{"compound": "Ru2CuAl6", "space_group": "C2/m, monoclinic", "system": "C2/m configuration", "method": "hybrid DFT (HSE06)", "remark": "doubtful: it includes the strain energy of another functional's geometry", "formation energy [eV per atom]": -0.3}
{"compound": "SrMnInP", "space_group": "P4/nmm, tetragonal", "method": "r²SCAN+rVV10", "remark": "doubtful: it includes the strain energy of another functional's geometry", "formation energy [eV per atom]": -0.7}